Relaxed structures from a DFT study of Sn on Ga's site at the As core of the 30° Shockley partial in GaAs (F-43m)

They can include metastable forms and reference structures, such as a clean host or a free molecule. Learned potentials proposed many of the starting structures, and made any amorphous part.

The defect in the dipole's cell (As288Ga287Sn, charge +1), relaxed in r2SCAN:
576
Lattice="21.4436 -19.6645 0.9696 20.3312 19.6645 -0.8532 0 0 16.0337" pbc="T T T"
As 12.495 9.415 -0.362
Ga 28.722 10.213 -0.284
As 17.2 6.138 -0.184
As 24.153 6.12 -0.152
Ga 19.524 6.945 -0.151
Ga 26.459 6.931 -0.205
As 19.491 9.396 -0.164
As 26.426 9.383 -0.208
Ga 14.833 10.221 -0.233
Ga 21.808 10.206 -0.157
As 14.857 12.679 -0.206
Ga 17.277 3.69 -0.118
Ga 24.222 3.668 -0.099
As 21.805 12.661 -0.121
Ga 17.189 13.489 -0.132
Ga 24.114 13.474 -0.148
As 24.133 15.93 -0.073
Ga 22.032 0.4 0.044
As 17.252 15.944 -0.046
Ga 19.581 16.778 -0.018
Ga 15.26 0.432 0.056
Ga 26.862 -2.857 0.235
As 13.029 -0.499 0.25
Ga 12.994 -2.979 0.302
As 31.644 -3.584 0.393
Ga 10.729 -6.33 0.478
Ga 31.623 -6.064 0.493
As 10.754 -3.915 0.496
As 8.389 -7.016 0.6
Ga 6.093 -2.905 0.728
Ga 34 -2.807 0.861
As 6.127 -0.425 0.875
Ga 3.886 0.447 0.973
As 41.223 -0.423 1.1
Ga 38.933 0.411 1.161
As 4.214 2.888 1.204
As 34.163 -0.366 1.279
Ga 6.569 3.698 1.272
As 6.632 6.152 1.367
Ga 34.489 3.744 1.506
As 34.527 6.186 1.537
Ga 8.973 6.945 1.56
Ga 11.328 10.261 1.617
As 11.426 2.814 1.681
As 32.19 2.992 1.675
As 13.69 6.136 1.721
Ga 29.909 6.989 1.673
As 29.891 9.429 1.696
As 9.569 -0.636 1.816
Ga 13.746 3.684 1.802
Ga 27.682 3.675 1.85
As 27.623 6.131 1.791
Ga 16.022 6.951 1.806
As 16.002 9.405 1.784
As 22.962 9.387 1.843
Ga 18.329 10.215 1.838
Ga 25.272 10.196 1.805
As 25.261 12.649 1.837
As 18.438 2.859 1.911
As 25.384 2.854 1.909
Ga 20.753 3.673 1.919
As 20.683 6.124 1.861
Ga 22.996 6.935 1.853
As 18.34 12.67 1.875
Ga 20.66 13.487 1.894
As 23.222 -0.42 2.046
As 30.043 -0.409 1.954
Ga 25.523 0.402 2.008
As 20.708 15.942 1.978
Ga 23.021 16.774 1.962
As 16.29 -0.416 2.121
Ga 11.744 0.408 2.117
Ga 18.591 0.412 2.071
As 18.729 -16.79 2.209
Ga 21.038 -15.956 2.176
As 21.046 -3.686 2.189
Ga 16.419 -2.872 2.218
Ga 23.359 -2.87 2.19
As 21.104 -13.502 2.251
Ga 16.498 -12.674 2.313
Ga 23.422 -12.681 2.261
As 16.503 -10.223 2.337
As 23.448 -10.226 2.288
Ga 18.811 -9.408 2.291
Ga 25.771 -9.41 2.331
As 18.791 -6.955 2.274
As 25.767 -6.955 2.304
Ga 21.102 -6.139 2.256
As 14.128 -3.72 2.324
As 28.052 -3.677 2.283
Ga 30.374 -2.821 2.32
Ga 14.16 -6.178 2.359
Ga 28.092 -6.132 2.376
Ga 9.55 -3.033 2.433
Ga 32.171 0.652 2.377
As 30.447 -10.248 2.482
Ga 11.877 -9.454 2.47
As 11.864 -7.01 2.503
As 32.794 -6.93 2.534
Ga 7.23 -6.21 2.619
As 7.244 -3.763 2.676
Ga 35.136 -6.147 2.757
As 35.191 -3.691 2.843
Ga 7.473 0.423 2.767
Ga 37.547 -2.889 2.938
As 2.825 -0.425 2.981
Ga 0.541 0.422 3.039
As 37.79 -0.437 3.147
Ga 35.507 0.365 3.244
As 7.789 2.834 3.259
As 35.617 2.854 3.461
Ga 10.159 3.597 3.607
As 10.162 6.08 3.59
Ga 33.38 6.982 3.562
As 12.494 9.41 3.647
Ga 31.085 3.843 3.69
As 31.051 6.258 3.681
Ga 12.492 6.939 3.699
Ga 28.736 10.216 3.72
As 14.929 2.857 3.845
As 28.842 2.859 3.842
As 17.192 6.128 3.825
Ga 26.467 6.944 3.8
As 19.491 9.394 3.844
As 26.432 9.395 3.799
Ga 14.828 10.224 3.776
As 14.847 12.685 3.806
As 21.921 2.854 3.933
Ga 17.259 3.677 3.893
Ga 24.224 3.67 3.908
As 24.161 6.123 3.854
Ga 19.517 6.94 3.858
Ga 21.809 10.209 3.851
As 21.816 12.666 3.886
Ga 17.18 13.489 3.882
Ga 24.129 13.484 3.859
As 24.177 15.944 3.933
Ga 22.069 0.404 4.041
Ga 28.915 0.378 3.979
As 17.234 15.944 3.975
Ga 19.56 16.775 3.996
As 19.773 -0.418 4.064
As 26.629 -0.422 4.056
Ga 15.062 0.416 4.089
As 22.18 -16.782 4.174
Ga 17.577 -15.966 4.231
Ga 24.506 -15.947 4.186
As 17.582 -3.692 4.219
As 24.532 -3.691 4.218
Ga 19.884 -2.87 4.185
As 12.737 -0.44 4.21
As 17.639 -13.507 4.299
As 24.58 -13.494 4.268
Ga 19.947 -12.684 4.264
Ga 26.909 -12.677 4.331
As 19.965 -10.227 4.292
As 26.948 -10.218 4.349
Ga 22.28 -9.41 4.288
As 15.332 -6.972 4.347
As 22.266 -6.956 4.27
Ga 17.634 -6.146 4.28
Ga 24.586 -6.143 4.293
Ga 12.939 -2.893 4.307
Ga 26.85 -2.865 4.252
As 13.051 -10.247 4.441
Ga 15.35 -9.422 4.354
As 29.297 -6.928 4.407
As 31.66 -3.582 4.398
Ga 29.28 -9.398 4.458
Ga 10.671 -6.158 4.494
Ga 31.629 -6.063 4.499
As 10.641 -3.676 4.514
As 8.383 -6.999 4.607
Ga 6.162 -2.905 4.729
As 6.403 -0.44 4.828
Ga 34.041 -2.845 4.854
Ga 4.078 0.42 4.943
Ga 32.257 0.647 4.86
As 41.15 -0.425 5.131
Ga 38.862 0.414 5.204
As 4.243 2.876 5.202
As 34.381 -0.432 5.275
Ga 6.586 3.686 5.26
As 6.642 6.145 5.362
Ga 34.511 3.748 5.485
As 34.535 6.189 5.546
As 32.229 2.972 5.638
Ga 8.98 6.94 5.552
Ga 11.327 10.262 5.622
As 11.383 2.79 5.704
As 13.678 6.119 5.731
Ga 29.904 7 5.711
As 29.89 9.438 5.716
Ga 13.722 3.658 5.811
Ga 27.673 3.68 5.828
As 27.618 6.136 5.799
Ga 16.012 6.941 5.812
As 15.999 9.397 5.789
Ga 18.327 10.209 5.845
Ga 25.27 10.194 5.814
As 30.244 -0.352 5.948
As 18.442 2.859 5.913
As 25.377 2.854 5.919
Ga 20.755 3.673 5.925
As 20.684 6.124 5.867
Ga 22.998 6.934 5.857
As 22.961 9.386 5.85
As 25.256 12.644 5.851
As 18.343 12.665 5.879
Ga 20.663 13.486 5.897
Ga 18.6 0.411 6.038
Ga 25.487 0.402 6.046
As 20.716 15.942 5.976
Ga 23.029 16.78 5.954
As 16.308 -0.421 6.057
As 23.197 -0.423 6.073
As 18.714 -16.787 6.222
Ga 21.027 -15.954 6.188
As 21.043 -3.688 6.204
Ga 16.415 -2.874 6.21
Ga 23.354 -2.873 6.203
As 21.099 -13.499 6.261
Ga 16.504 -12.672 6.319
Ga 23.416 -12.673 6.27
As 16.506 -10.223 6.349
As 23.448 -10.218 6.296
Ga 18.812 -9.407 6.302
Ga 25.773 -9.402 6.34
As 18.789 -6.954 6.288
As 25.775 -6.945 6.312
Ga 14.162 -6.17 6.348
Ga 21.101 -6.14 6.269
As 14.123 -3.715 6.288
As 28.076 -3.657 6.287
Ga 30.402 -2.783 6.318
Ga 11.615 0.39 6.269
Ga 11.877 -9.454 6.444
As 11.867 -7.011 6.442
Ga 28.103 -6.116 6.382
As 30.449 -10.252 6.486
As 32.79 -6.929 6.544
Ga 7.226 -6.219 6.636
Ga 9.518 -3.013 6.631
As 7.222 -3.777 6.719
Ga 35.131 -6.145 6.776
As 35.176 -3.688 6.879
As 2.866 -0.416 6.918
Ga 37.526 -2.878 6.959
Ga 0.576 0.423 6.994
Ga 7.343 0.44 6.95
As 37.706 -0.419 7.204
As 9.509 -0.615 7.251
Ga 35.41 0.442 7.335
As 7.751 2.859 7.284
As 35.6 2.9 7.482
Ga 10.136 3.62 7.609
As 10.152 6.094 7.598
Ga 33.372 6.987 7.569
Ga 31.087 3.724 7.675
As 31.07 6.177 7.678
Ga 12.488 6.943 7.702
As 12.495 9.413 7.654
Ga 28.723 10.218 7.732
As 14.951 2.858 7.845
As 28.815 2.883 7.839
As 17.199 6.136 7.831
Ga 26.46 6.933 7.812
As 26.427 9.385 7.808
Ga 14.832 10.22 7.782
As 14.857 12.678 7.81
Ga 29.002 0.439 7.912
As 21.917 2.851 7.943
Ga 17.268 3.688 7.895
Ga 24.223 3.669 7.918
As 24.153 6.121 7.864
Ga 19.522 6.944 7.864
As 19.491 9.396 7.853
Ga 21.808 10.207 7.859
As 21.806 12.661 7.895
Ga 17.189 13.489 7.885
Ga 24.114 13.476 7.868
As 24.135 15.931 7.944
As 26.701 -0.41 8.032
As 17.252 15.944 7.971
Ga 19.581 16.778 7.999
As 12.976 -0.46 8.139
As 19.731 -0.416 8.076
Ga 15.219 0.422 8.061
Ga 22.033 0.4 8.059
As 22.188 -16.782 8.172
Ga 17.578 -15.961 8.248
Ga 24.513 -15.95 8.18
As 17.565 -3.688 8.226
As 24.542 -3.683 8.224
Ga 19.871 -2.868 8.193
As 17.638 -13.504 8.311
As 24.583 -13.496 8.267
Ga 19.947 -12.682 8.275
Ga 26.914 -12.687 8.329
As 19.968 -10.226 8.301
Ga 22.283 -9.407 8.299
As 22.272 -6.953 8.278
Ga 17.622 -6.144 8.29
Ga 24.592 -6.137 8.3
Ga 12.985 -2.924 8.302
Ga 26.862 -2.857 8.252
As 13.029 -10.227 8.449
As 26.948 -10.225 8.354
Ga 15.339 -9.421 8.361
As 15.317 -6.968 8.351
As 29.293 -6.931 8.415
As 31.644 -3.584 8.41
Ga 29.279 -9.401 8.461
Ga 10.728 -6.313 8.489
Ga 31.623 -6.063 8.509
As 10.757 -3.901 8.496
As 8.391 -7.011 8.615
Ga 6.096 -2.902 8.739
Ga 34 -2.807 8.877
As 6.134 -0.426 8.878
Ga 3.896 0.446 8.985
As 41.223 -0.423 9.118
Ga 38.933 0.411 9.178
As 4.212 2.889 9.219
As 34.163 -0.366 9.296
Ga 6.565 3.699 9.272
As 6.631 6.153 9.38
Ga 34.489 3.743 9.523
As 34.527 6.186 9.554
Ga 8.971 6.949 9.559
Ga 11.328 10.262 9.63
As 11.428 2.829 9.677
As 32.19 2.992 9.692
As 13.693 6.141 9.732
Ga 29.91 6.99 9.689
As 29.891 9.43 9.712
As 9.573 -0.622 9.776
Ga 13.748 3.69 9.802
As 27.623 6.131 9.807
Ga 16.024 6.953 9.819
As 16.004 9.407 9.8
Ga 25.273 10.199 9.821
As 18.439 2.859 9.922
As 25.384 2.854 9.926
Ga 20.753 3.674 9.934
Ga 27.682 3.675 9.866
As 20.684 6.125 9.877
Ga 22.997 6.936 9.869
As 22.963 9.389 9.859
Ga 18.33 10.216 9.854
As 18.341 12.671 9.891
As 25.263 12.652 9.853
Ga 20.661 13.488 9.91
As 30.043 -0.409 9.971
Ga 11.745 0.418 10.033
Ga 25.523 0.402 10.025
As 20.709 15.943 9.995
Ga 23.023 16.775 9.977
As 16.294 -0.419 10.112
As 23.221 -0.42 10.063
Ga 18.593 0.412 10.079
As 18.729 -16.79 10.227
Ga 21.038 -15.956 10.193
As 21.046 -3.686 10.206
Ga 16.419 -2.874 10.232
Ga 23.359 -2.87 10.207
As 21.104 -13.502 10.268
Ga 16.498 -12.674 10.33
Ga 23.422 -12.681 10.277
As 23.448 -10.226 10.305
Ga 18.811 -9.408 10.308
Ga 25.771 -9.409 10.346
As 18.791 -6.955 10.291
As 25.767 -6.954 10.321
Ga 21.103 -6.139 10.273
As 14.127 -3.719 10.312
As 28.052 -3.677 10.3
Ga 30.374 -2.821 10.336
As 16.503 -10.223 10.353
Ga 14.16 -6.176 10.366
Ga 28.092 -6.132 10.392
Ga 9.551 -3.013 10.42
Ga 32.171 0.652 10.394
As 30.446 -10.245 10.494
Ga 11.876 -9.451 10.485
As 11.863 -7.005 10.513
As 32.794 -6.929 10.55
Ga 7.233 -6.205 10.633
As 7.249 -3.757 10.689
Ga 35.137 -6.147 10.773
Ga 7.487 0.42 10.76
As 35.191 -3.691 10.859
Ga 37.547 -2.889 10.954
As 2.83 -0.424 10.994
Ga 0.545 0.422 11.054
As 37.791 -0.437 11.164
Ga 35.507 0.365 11.261
As 7.776 2.835 11.268
As 35.617 2.854 11.478
Ga 10.127 3.632 11.558
As 10.159 6.103 11.6
Ga 33.379 6.983 11.579
Ga 31.085 3.843 11.707
As 31.051 6.258 11.697
Ga 12.497 6.946 11.707
As 12.496 9.415 11.663
Ga 28.737 10.215 11.736
As 17.195 6.132 11.84
Ga 26.467 6.943 11.817
As 26.432 9.395 11.815
Ga 14.831 10.227 11.791
As 14.848 12.687 11.822
As 14.937 2.864 11.851
As 21.92 2.854 11.949
As 28.842 2.859 11.858
Ga 17.27 3.681 11.907
Ga 24.224 3.67 11.924
As 24.161 6.123 11.871
Ga 19.52 6.943 11.874
As 19.493 9.396 11.86
Ga 21.811 10.21 11.867
As 21.817 12.667 11.902
Ga 17.181 13.491 11.898
Ga 24.13 13.485 11.874
As 24.18 15.946 11.949
Ga 28.915 0.378 11.996
As 17.235 15.945 11.991
Ga 19.561 16.776 12.013
As 12.801 -0.483 12.095
As 19.771 -0.418 12.078
As 26.628 -0.422 12.073
Ga 15.117 0.429 12.089
Ga 22.068 0.404 12.058
As 22.182 -16.781 12.191
Ga 17.577 -15.966 12.249
Ga 24.507 -15.947 12.2
As 17.583 -3.693 12.233
As 24.532 -3.691 12.235
Ga 19.886 -2.869 12.201
As 17.639 -13.507 12.316
As 24.58 -13.494 12.284
Ga 19.947 -12.684 12.281
Ga 26.908 -12.676 12.343
As 19.965 -10.227 12.309
Ga 22.28 -9.41 12.306
As 22.266 -6.955 12.287
Ga 17.634 -6.147 12.297
Ga 24.586 -6.143 12.31
Ga 12.949 -2.945 12.312
Ga 26.85 -2.866 12.269
As 26.948 -10.217 12.365
Ga 15.35 -9.421 12.369
As 15.331 -6.97 12.358
As 29.298 -6.929 12.423
As 31.66 -3.582 12.415
As 13.05 -10.245 12.456
Ga 29.281 -9.399 12.473
Ga 10.671 -6.161 12.505
Ga 31.629 -6.063 12.516
As 10.635 -3.671 12.512
As 8.382 -6.999 12.622
Ga 6.165 -2.904 12.739
As 6.413 -0.436 12.833
Ga 34.041 -2.845 12.87
Ga 32.257 0.647 12.877
Ga 4.081 0.42 12.956
As 41.152 -0.424 13.147
Ga 38.864 0.415 13.221
As 4.244 2.876 13.219
As 34.38 -0.432 13.292
Ga 6.584 3.694 13.271
As 6.641 6.15 13.378
Ga 34.511 3.749 13.502
As 34.535 6.19 13.562
Ga 8.977 6.944 13.571
Ga 11.328 10.263 13.64
As 11.382 2.934 13.702
As 32.229 2.972 13.655
As 13.685 6.139 13.748
Ga 29.904 6.999 13.727
As 29.889 9.437 13.732
Ga 13.778 3.687 13.829
Ga 27.673 3.68 13.845
As 27.618 6.135 13.816
Ga 16.024 6.951 13.829
As 16.002 9.405 13.806
Ga 25.269 10.19 13.831
As 18.444 2.859 13.931
As 25.377 2.854 13.935
Ga 20.758 3.673 13.942
As 20.685 6.124 13.884
Ga 22.998 6.933 13.874
As 22.96 9.384 13.867
Ga 18.331 10.213 13.862
As 25.252 12.64 13.868
As 18.345 12.667 13.896
Ga 20.665 13.487 13.914
As 30.244 -0.352 13.965
As 20.717 15.943 13.993
Ga 23.03 16.781 13.97
As 16.313 -0.424 14.075
As 23.195 -0.423 14.09
Ga 18.609 0.412 14.057
Ga 25.486 0.401 14.063
As 18.715 -16.787 14.239
Ga 21.029 -15.954 14.205
As 21.042 -3.687 14.221
Ga 16.423 -2.88 14.227
Ga 23.354 -2.872 14.22
As 21.1 -13.499 14.278
Ga 16.503 -12.671 14.336
Ga 23.417 -12.673 14.287
As 23.449 -10.219 14.313
Ga 18.812 -9.407 14.319
As 18.789 -6.954 14.305
As 25.775 -6.945 14.329
Ga 21.101 -6.14 14.285
As 14.13 -3.721 14.306
As 28.076 -3.658 14.304
Ga 30.402 -2.784 14.335
Sn 11.608 0.384 14.274
As 16.504 -10.221 14.366
Ga 25.774 -9.402 14.358
Ga 14.165 -6.18 14.365
Ga 28.104 -6.118 14.399
As 30.449 -10.249 14.504
Ga 11.877 -9.455 14.46
As 11.866 -7.01 14.457
As 32.79 -6.929 14.561
Ga 9.518 -3.078 14.646
Ga 7.222 -6.232 14.653
As 7.21 -3.788 14.736
Ga 35.131 -6.144 14.793
As 35.176 -3.687 14.895
As 2.869 -0.416 14.934
Ga 37.526 -2.877 14.975
Ga 0.577 0.422 15.01
Ga 7.291 0.467 14.969
As 37.706 -0.419 15.22
As 9.407 -0.686 15.342
As 7.749 2.869 15.302
Ga 35.411 0.443 15.352
As 35.6 2.9 15.498
As 10.15 6.105 15.623
Ga 33.372 6.987 15.585
Ga 10.125 3.635 15.671
Ga 31.087 3.724 15.692
As 31.07 6.177 15.695
Ga 12.491 6.946 15.728
Ga 29.002 0.439 15.929
As 14.956 2.862 15.874
As 28.814 2.883 15.856
As 26.701 -0.41 16.049
As 21.916 2.851 15.961
As 19.729 -0.416 16.098
As 22.19 -16.782 16.19
Ga 24.515 -15.95 16.199
As 17.566 -3.688 16.246
As 24.542 -3.684 16.241
Ga 19.872 -2.868 16.211
Ga 17.578 -15.96 16.265
As 17.638 -13.503 16.328
As 24.584 -13.496 16.284
Ga 19.947 -12.682 16.292
Ga 26.915 -12.687 16.349
As 19.968 -10.226 16.318
Ga 22.283 -9.407 16.315
As 22.272 -6.953 16.295
Ga 17.622 -6.145 16.307
Ga 24.592 -6.137 16.317
As 26.949 -10.225 16.372
Ga 15.338 -9.42 16.379
As 15.315 -6.966 16.372
As 29.294 -6.932 16.433
As 13.029 -10.226 16.466
Ga 29.28 -9.403 16.482
